| Compound | Case | Theory | Remark | Energy of the heaped or upright form less the flat-lying form [eV] |
|---|---|---|---|---|
| 4-atom Al cluster on TiN(111) capped by 1 ML NH occupying the N sites of the following layer | not reacted with the substrate | r2SCAN+rVV10 | this method missed its lab check; an idealized termination | -0.80 |
| W_4 on bare Si(100)-p(2×2) with tilted (buckled) dimers | not reacted with the substrate | rev-vdW-DF2 | the same calculation in r2SCAN+rVV10 missed its lab check; an atom lies within the surface; a much lower form may have been missed; rests on an intact structure that is metastable against reacting with the surface; the flat form isn't level | 1.07 |
| a 2-atom Au cluster on Ru(0001), with a quarter layer of O in hcp hollows (2×2) | unreacted with the surface | RPBE | the same calculation in r2SCAN+rVV10 missed its lab check | 0.48 |
| a 6-atom Ni cluster on α-cristobalite SiO2(101) with 4.9 F per nm² | unreacted with the surface | PBEsol | the same calculation in r2SCAN+rVV10 missed its lab check; rests on an intact structure that is metastable against reacting with the surface; the flat form isn't level | -1.87 |